First-principles data

When crystalline BAs (F-43m) containing 6.25 Be_B impurities per hundred B sites (2.3×10²¹ cm⁻³) (neutral dopants in a periodic supercell, undoped r2SCAN lattice parameters, without SOC) is calculated with TASK on r²SCAN geometries (remark: the same calculation in HSE06 missed its lab check), the computed doping-induced band gap change between the host-like band edges is -0.065 eV.

We ran LAK on r²SCAN geometries on anatase TiO2 (I41/amd) with Hf on 6.25% of the Ti sites (1.8×10²¹ cm⁻³) (periodic array of neutral dopants, at the undoped r2SCAN lattice, no spin-orbit coupling) (remark: the same calculation in HSE06 missed its lab check) and found that its computed doping-induced band gap change between the host-like band edges is 0.057 eV.

We ran LAK on r²SCAN geometries on InSb:S (F-43m, N_S = 9.0×10²⁰ cm⁻³, 6.25% of Sb sites) (periodically arranged neutral impurities, cell dimensions from r2SCAN+rVV10 for the undoped crystal, no spin-orbit interaction) (remark: the same calculation in HSE06 missed its lab check) and found that its computed doping-induced band gap change between the host-like band edges is -0.230 eV.

We ran HSE06 on r²SCAN geometries on Ce_Ti-doped cubic SrTiO3 (Pm-3m) at 12.5% Ti-site occupancy (2.1×10^21 cm^-3) (neutral dopants in a periodic supercell, undoped r2SCAN lattice parameters, without SOC) (remark: this method missed its lab check; forms that distort the whole host were lower; other states lie between the host-like edges) and found that its computed doping-induced band gap change between the host-like band edges is 0.190 eV.